1. structural model 2 of the Si(001)/SiO₂ interface, Si dangling bond (backed by three Si, a model of the Pb1 centre) near the interface, depth in Si = 1.1 Å, relative to interface 2: TASK (remark: one site in one model; the same calculation in HSE06 failed its lab check) (0/-1) charge transition level above the Si VBM 0.95 eV
2. Si dangling bond (backed by two Si and one O) with As in place of the Si near the interface of HfO2/SiO2 on Si(001), 0.6 Å deep in Si, interface 1, top SiO₂/Si(001) interface: HSE (remark: one site in one model; one charge is only metastable; this method missed its lab check) (0/-1) charge transition level above the Si VBM 1.51 eV, (0/-2) charge transition level above the Si VBM 1.34 eV, (-1/-2) charge transition level above the Si VBM 1.17 eV